Simulation summary

Scandium-site magnesium in Al<sub>7</sub>N<sub>8</sub>Sc (Cm) (ordered alloy) was studied in DD-RSH-CAM (remark: a lower state may be missing; this method missed its lab check on levels), where its ZPL position for electron capture by a center of charge 0 equals 4.57 eV, its reorganisation energy λ for electron capture by a centre of charge 0 equals 0.88 eV, its average vibrational quantum for electron capture by a centre of charge 0 equals 73 meV, its S (Huang–Rhys, lower bound) for e⁻ capture at q = 0 equals 12.0, its classical NMP barrier (e⁻ capture, initial charge state 0) equals 3.85 eV and its emission maximum assuming radiative electron capture by a center of charge 0 equals 3.69 eV.

Within r2SCAN with HSE06 band edges + a polaron self-interaction correction, niobium-site tin in B-Nb<sub>2</sub>O<sub>5</sub> (remark: a charge may not be stable; this method missed its lab check on levels) is found to have a ZPL position for electron capture by a center of charge 0 of 3.06 eV, a reorganisation energy λ for electron capture by a centre of charge 0 of 1.29 eV, an average vibrational quantum for electron capture by a centre of charge 0 of 50 meV, a S (Huang–Rhys, lower bound) for e⁻ capture at q = 0 of 25.5, a classical NMP barrier (e⁻ capture, initial charge state 0) of 0.61 eV and an emission FWHM at room temperature for electron capture in charge state 0 of 0.69 eV.

Silicon-site silver in alpha-N<sub>4</sub>Si<sub>3</sub> (P31c) (Wyckoff 6c, CN = 4 (N), d<sub>avg</sub> = 1.74 Å) was studied in DD-RSH-CAM, where its ZPL position for hole capture by a center of charge -3 equals 4.05 eV, its Franck–Condon shift for hole capture at charge -3 equals 1.03 eV, its average phonon energy for hole capture in charge state -3 equals 74 meV, its classical energy barrier for hole capture by multiphonon emission at charge -3 equals 2.20 eV, its peak emission energy E<sub>em</sub> for hole capture at charge -3 (if radiative) equals 3.02 eV and its photoluminescence linewidth at room temperature for recombination of a valence-band hole with the defect in charge state -3 equals 0.69 eV.

Within DD-RSH-CAM, germanium-site zirconium in Ge<sub>4</sub>SSe<sub>3</sub> (P-1) (chemically ordered alloy, 2i lattice site, coordination shell of 1 S and 2 Se with mean radius 2.53 Å) (remark: a lower state may be missing) is found to have a ZPL position for electron capture by a center of charge +2 of 0.89 eV, a reorganisation energy λ for electron capture by a centre of charge +2 of 0.19 eV, an average vibrational quantum for electron capture by a centre of charge +2 of 22 meV, a S (Huang–Rhys, lower bound) for e⁻ capture at q = +2 of 8.8, a classical NMP barrier (e⁻ capture, initial charge state +2) of 0.62 eV and an emission maximum assuming radiative electron capture by a center of charge +2 of 0.69 eV.

Cu on Ti's site in anatase TiO2 (I41/amd) was studied in r2SCAN with HSE06 band edges (remark: this method missed its lab check on levels), where its ZPL position for hole capture by a center of charge -2 equals 1.98 eV, its Franck–Condon shift for hole capture at charge -2 equals 0.86 eV, its average phonon energy for hole capture in charge state -2 equals 46 meV, its lower limit of the Huang-Rhys parameter for hole capture at q = -2 equals 18.9, its classical energy barrier for hole capture by multiphonon emission at charge -2 equals 0.36 eV and its photoluminescence linewidth at room temperature for recombination of a valence-band hole with the defect in charge state -2 equals 0.56 eV.

Within DD-RSH-CAM, yttrium-site strontium in C-type O<sub>3</sub>Y<sub>2</sub> (at the 8a Wyckoff position with 6 O nearest neighbours, average distance 2.28 Å) (remark: a lower state may be missing; this method missed its lab check on levels) is found to have a ZPL position for electron capture by a center of charge 0 of 5.17 eV, a reorganisation energy λ for electron capture by a centre of charge 0 of 1.36 eV, an average vibrational quantum for electron capture by a centre of charge 0 of 48 meV, a S (Huang–Rhys, lower bound) for e⁻ capture at q = 0 of 28.5, a classical NMP barrier (e⁻ capture, initial charge state 0) of 2.65 eV and an emission maximum assuming radiative electron capture by a center of charge 0 of 3.80 eV.

Within HSE06, interstitial Mo in beta-Ga2O3 (C2/m) (remark: a lower state may be missing; this method missed its lab check on levels) is found to have a ZPL position for hole capture by a center of charge +3 of 2.82 eV, a Franck–Condon shift for hole capture at charge +3 of 1.81 eV, an average phonon energy for hole capture in charge state +3 of 63 meV, a classical energy barrier for hole capture by multiphonon emission at charge +3 of 0.14 eV, a peak emission energy E<sub>em</sub> for hole capture at charge +3 (if radiative) of 1.01 eV and a photoluminescence linewidth at room temperature for recombination of a valence-band hole with the defect in charge state +3 of 0.87 eV.

Within HSE06, interstitial Na in HfZrO4 (P21) (an ordered alloy) (remark: the carriers may be the host's own; a lower state may be missing; this method missed its lab check on levels) is found to have a ZPL position for hole capture by a center of charge 0 of 5.04 eV, a Franck–Condon shift for hole capture at charge 0 of 1.40 eV, a peak emission energy E<sub>em</sub> for hole capture at charge 0 (if radiative) of 3.64 eV and a photoluminescence linewidth at room temperature for recombination of a valence-band hole with the defect in charge state 0 of 0.73 eV.